Calculated properties

According to scalar-relativistic Hartree-Fock, a pair of neutral Nb and Te atoms in vacuum (lowest-lying state found, measured from the free-atom dissociation limit) (remark: not checked against measurements) has an interaction energy (1.4 Å apart) of 57.15 eV, an interaction energy (1.5 Å apart) of 38.81 eV, an interaction energy (1.6 Å apart) of 26.42 eV, an interaction energy (1.8 Å apart) of 10.97 eV, an interaction energy (2 Å apart) of 3.494 eV and an interaction energy (2.2 Å apart) of 0.151 eV.

At the scalar-relativistic PBE0 level, an isolated pair of neutral Li and S atoms (lowest electronic state found, relative to the separate atoms) (remark: not checked against measurements) shows an interaction energy (0.05 Å apart) of 9862.8 eV, an interaction energy (0.07 Å apart) of 6307.7 eV, an interaction energy (0.1 Å apart) of 3763.7 eV, an interaction energy (0.125 Å apart) of 2651.2 eV, an interaction energy (0.15 Å apart) of 1962.1 eV and an interaction energy (0.2 Å apart) of 1197.7 eV.

At the scalar-relativistic r²SCAN level, a pair of neutral Mg and Cu atoms in vacuum (lowest-lying state found, measured from the free-atom dissociation limit) (remark: not checked against measurements) shows an interaction energy (0.45 Å apart) of 937.0 eV, an interaction energy (0.5 Å apart) of 688.0 eV, an interaction energy (0.6 Å apart) of 395.2 eV, an interaction energy (0.7 Å apart) of 240.3 eV, an interaction energy (0.8 Å apart) of 145.9 eV and an interaction energy (0.9 Å apart) of 87.51 eV.

At the scalar-relativistic ωB97M-V level, a pair of neutral Li and Zn atoms in vacuum (lowest-lying state found, measured from the free-atom dissociation limit) (remark: not checked against measurements) shows an interaction energy (1.3 Å apart) of 7.086 eV, an interaction energy (1.4 Å apart) of 5.233 eV, an interaction energy (1.5 Å apart) of 3.876 eV, an interaction energy (1.6 Å apart) of 2.876 eV, an interaction energy (1.8 Å apart) of 1.611 eV and an interaction energy (2 Å apart) of 0.782 eV.

At the scalar-relativistic MP2 level, a pair of neutral Mo and Xe atoms in vacuum (lowest-lying state found, measured from the free-atom dissociation limit) (remark: not checked against measurements) shows an interaction energy (0.35 Å apart) of 8668.3 eV, an interaction energy (0.4 Å apart) of 5972.9 eV, an interaction energy (0.45 Å apart) of 4307.3 eV, an interaction energy (0.5 Å apart) of 3209.0 eV, an interaction energy (0.6 Å apart) of 1845.0 eV and an interaction energy (0.7 Å apart) of 1071.9 eV.

At the scalar-relativistic r²SCAN level, a pair of neutral C and V atoms in vacuum (lowest-lying state found, measured from the free-atom dissociation limit) (remark: not checked against measurements; r2SCAN's free V atom has a configuration that isn't the lowest in CCSD(T)) shows an interaction energy (0.6 Å apart) of 188.7 eV, an interaction energy (0.7 Å apart) of 102.7 eV, an interaction energy (0.8 Å apart) of 55.72 eV, an interaction energy (0.9 Å apart) of 29.98 eV, an interaction energy (1 Å apart) of 15.06 eV and an interaction energy (1.1 Å apart) of 6.515 eV.

At the scalar-relativistic MP2 level, a pair of neutral O and Na atoms in vacuum (lowest-lying state found, measured from the free-atom dissociation limit) (remark: not checked against measurements) shows an interaction energy (0.7 Å apart) of 76.08 eV, an interaction energy (0.8 Å apart) of 46.99 eV, an interaction energy (0.9 Å apart) of 30.86 eV, an interaction energy (1 Å apart) of 21.29 eV, an interaction energy (1.2 Å apart) of 8.481 eV and an interaction energy (1.3 Å apart) of 4.189 eV.

At the scalar-relativistic LDA level, a pair of neutral Ne and Zr atoms in vacuum (lowest-lying state found, measured from the free-atom dissociation limit) (remark: not checked against measurements) shows an interaction energy (1.1 Å apart) of 42.36 eV, an interaction energy (1.2 Å apart) of 27.78 eV, an interaction energy (1.3 Å apart) of 18.00 eV, an interaction energy (1.4 Å apart) of 11.52 eV, an interaction energy (1.5 Å apart) of 7.302 eV and an interaction energy (1.6 Å apart) of 4.621 eV.

According to scalar-relativistic CCSD(T), a pair of neutral N and Mg atoms in vacuum (lowest-lying state found, measured from the free-atom dissociation limit) (remark: not checked against measurements) has an interaction energy (0.3 Å apart) of 918.7 eV, an interaction energy (0.35 Å apart) of 641.4 eV, an interaction energy (0.4 Å apart) of 455.6 eV, an interaction energy (0.45 Å apart) of 328.7 eV, an interaction energy (0.5 Å apart) of 241.0 eV and an interaction energy (0.6 Å apart) of 136.2 eV.

At the scalar-relativistic r²SCAN level, a pair of neutral Rh and Sb atoms in vacuum (lowest-lying state found, measured from the free-atom dissociation limit) (remark: not checked against measurements) shows an interaction energy (0.8 Å apart) of 636.1 eV, an interaction energy (0.9 Å apart) of 399.5 eV, an interaction energy (1 Å apart) of 257.4 eV, an interaction energy (1.1 Å apart) of 167.6 eV, an interaction energy (1.2 Å apart) of 108.1 eV and an interaction energy (1.3 Å apart) of 69.14 eV.

At the scalar-relativistic Hartree-Fock level, a pair of neutral Na and Ba atoms in vacuum (lowest-lying state found, measured from the free-atom dissociation limit) (remark: not checked against measurements) shows an interaction energy (1.1 Å apart) of 78.11 eV, an interaction energy (1.2 Å apart) of 56.31 eV, an interaction energy (1.3 Å apart) of 41.53 eV, an interaction energy (1.4 Å apart) of 30.92 eV, an interaction energy (1.5 Å apart) of 23.00 eV and an interaction energy (1.6 Å apart) of 17.12 eV.

According to scalar-relativistic Hartree-Fock, a pair of neutral H and Mo atoms in vacuum (lowest-lying state found, measured from the free-atom dissociation limit) (remark: not checked against measurements) has an interaction energy (0.25 Å apart) of 559.2 eV, an interaction energy (0.3 Å apart) of 388.6 eV, an interaction energy (0.35 Å apart) of 280.3 eV, an interaction energy (0.4 Å apart) of 205.6 eV, an interaction energy (0.45 Å apart) of 152.2 eV and an interaction energy (0.5 Å apart) of 113.5 eV.

According to scalar-relativistic Hartree-Fock, a pair of neutral Si and Se atoms in vacuum (lowest-lying state found, measured from the free-atom dissociation limit) (remark: not checked against measurements) has an interaction energy (0.2 Å apart) of 9034.9 eV, an interaction energy (0.25 Å apart) of 5646.3 eV, an interaction energy (0.3 Å apart) of 3668.9 eV, an interaction energy (0.35 Å apart) of 2485.8 eV, an interaction energy (0.4 Å apart) of 1757.4 eV and an interaction energy (0.45 Å apart) of 1291.1 eV.

At the scalar-relativistic r²SCAN level, a pair of neutral Sn and Re atoms in vacuum (lowest-lying state found, measured from the free-atom dissociation limit) (remark: not checked against measurements; lacks spin-orbit coupling, which matters here) shows an interaction energy (1.8 Å apart) of 7.681 eV, an interaction energy (2 Å apart) of 0.981 eV, an interaction energy (2.2 Å apart) of -1.763 eV and an interaction energy (2.4 Å apart) of -2.641 eV.

According to scalar-relativistic r²SCAN, a pair of neutral V and Os atoms in vacuum (lowest-lying state found, measured from the free-atom dissociation limit) (remark: not checked against measurements; r2SCAN's free V atom has a configuration that isn't the lowest in CCSD(T); lacks spin-orbit coupling, which matters here) has an interaction energy (1.6 Å apart) of -1.100 eV and an interaction energy (1.8 Å apart) of -3.742 eV.

According to scalar-relativistic ωB97M-V, a pair of neutral N and Y atoms in vacuum (lowest-lying state found, measured from the free-atom dissociation limit) (remark: not checked against measurements) has an interaction energy (0.45 Å apart) of 793.8 eV, an interaction energy (0.5 Å apart) of 590.6 eV, an interaction energy (0.6 Å apart) of 344.2 eV, an interaction energy (0.7 Å apart) of 203.7 eV, an interaction energy (0.8 Å apart) of 118.5 eV and an interaction energy (0.9 Å apart) of 67.69 eV.